First-principles data

Compound & Symmetry & Case & Functional & Remark & Result \\
\hline
Ag$_2$Mg$_9$Sr & P6/mmm & Ag-site Pb, 1 out of 12 & DFT (PBEsol) & - & density of states within about 0.4 eV of the Fermi energy 0.394 states/eV per atom \\
SrMg4Y3 & P4/mmm & Cd substituting for Mg, 1 in 16 & DFT (PBEsol) & - & density of states within about 0.4 eV of the Fermi energy 1.005 states/eV per atom \\
NbMoGe4 & C2/m & Cr substituting for Mo, 1 in 6 & DFT (r2SCAN) & - & density of states within about 0.4 eV of the Fermi energy 0.318 states/eV per atom \\
vanadium & Im$\bar{3}$m & substitutional Pt atom, Pt doping level: 6.25% & r²SCAN+SOC & - & density of states within about 0.4 eV of the Fermi energy 1.312 states/eV per atom \\
CoNiSnZr & F$\bar{4}$3m & - & DFT (r2SCAN) & doubtful: a missing or small moment may come from starting with too little spin, or none & density of states within about 0.4 eV of the Fermi energy 0.899 states/eV per atom \\
CCrNNb & P4/mmm & - & BEEF-vdW & - & density of states within about 0.4 eV of the Fermi energy 0.379 states/eV per atom; max. atomic spin moment m$_s$ 2.532 μ_B \\
Co$_8$NbTa$_3$ & P$\bar{4}$m2 & Ta-site Zr (next to 12 Co and 4 Ta), 1 out of 6 & DFT (PBEsol) & - & density of states within about 0.4 eV of the Fermi energy 1.405 states/eV per atom; spin polarisation of the electronic states near the Fermi level -7.86 %; net μ$_{spin}$ per cell 3.738 μ_B; max. atomic spin moment m$_s$ 0.262 μ_B \\
GeHf$_4$Sn & P4/mcc & Ge-site Al, Al doping level: 12.5% & optB88-vdW & - & density of states within about 0.4 eV of the Fermi energy 0.489 states/eV per atom \\
CaFe$_4$O$_{12}$Sr$_3$ & Amm2 & Sr-site Ba (site 3 of 3), 1 out of 6 & OFR2 & - & density of states within about 0.4 eV of the Fermi energy 0.246 states/eV per atom; spin polarisation of the electronic states near the Fermi level -32.37 %; net μ$_{spin}$ per cell 27.34 μ_B; max. atomic spin moment m$_s$ 2.780 μ_B \\
BaIn$_4$Ir & Pmma & - & r²SCAN+SOC & - & density of states within about 0.4 eV of the Fermi energy 0.331 states/eV per atom \\
Nb$_2$Rh$_{10}$ScZr$_{11}$ & Cm & - & DFT (r2SCAN) & - & density of states within about 0.4 eV of the Fermi energy 0.691 states/eV per atom \\
AlMg$_6$Zn & Cmmm & - & DFT (r2SCAN) & - & density of states within about 0.4 eV of the Fermi energy 0.355 states/eV per atom \\
CaLaAgSi3 & Fmmm & - & AM05 & - & density of states within about 0.4 eV of the Fermi energy 0.366 states/eV per atom \\
Al$_3$CuGe$_2$Zr$_3$ & P$\bar{6}$2m & - & DFT (r2SCAN) & - & density of states within about 0.4 eV of the Fermi energy 0.332 states/eV per atom \\
IrPt$_3$ & Pm$\bar{3}$m & neutral interstitial H atom, 32-atom supercell & DFT (r2SCAN) & - & density of states within about 0.4 eV of the Fermi energy 1.304 states/eV per atom \\
CuPd$_2$Sn & Pmmm & Pd-site Au (site 3 of 5), Au doping level: 12.5% & DFT (LDA) & - & density of states within about 0.4 eV of the Fermi energy 0.447 states/eV per atom \\